Calculated properties

| formula | space group | method | real part of the dielectric function at 633 nm | Im(ε) at 633 nm |
|---|---|---|---|---|
| hexagonal Ca₂NiAl₃ | P6₃/mmc | r²SCAN | -3.1 | 21 |
| orthorhombic LiY₂Te₃ | Immm | r2SCAN+rVV10 | 5.8 | 1.1 |